First-principles data

compound & symmetry & theory & remark & formation energy per atom [eV per atom] \\
\hline
Ba$_2$ScSnO$_6$ & Fm$\bar{3}$m & HSE06 hybrid DFT & doubtful: it includes the strain energy of another functional's geometry & -2.5 \\
TiPdRhGa & I$\bar{4}$m2 & AM05 & - & -0.8 \\
LaPtAl4Ge2 & R-3m & SevenNet-l3i5 (machine-learned potential) & - & -0.7 \\
TbFCl$_2$ & C2/c & DFT (PBEsol) & - & -2.9 \\
CaAg$_2$S$_4$ & I4$_1$/a & WC & - & -0.6 \\
CsRb3Mg4Bi4 & I4mm & HSE06 hybrid DFT & - & -0.6 \\
Ti$_3$Ni$_2$Au$_3$ & P$\bar{6}$2m & r2SCAN meta-GGA & - & -0.5 \\
ZrTiBSe & P-6m2 & MACE-MPA-0 (machine-learned potential) & - & -1.0 \\
Mg2CdZn3Se6 & P3m1 & r2SCAN meta-GGA & - & -0.8 \\
Au$_3$Ga$_2$B & Pmm2 & DFT-LDA & doubtful: it includes the strain energy of another functional's geometry & 0.2 \\
Pb$_7$SSe$_5$Te & R3m & DFT-LDA & doubtful: it includes the strain energy of another functional's geometry & -0.5 \\
RbLiTlSb & R3m & AM05 & - & -0.4 \\
NaCuC$_2$ & P4/mmm & r2SCAN meta-GGA & - & 0.2 \\
Sr2SCl2 & R-3m & rVV10 & - & -2.5 \\
Sn$_3$HgS$_4$ & Cmmm & PET-OMat-S (machine-learned potential) & - & -0.3 \\
Nb$_2$VMoC$_4$ & R3m & DFT (PBEsol) & - & -0.4 \\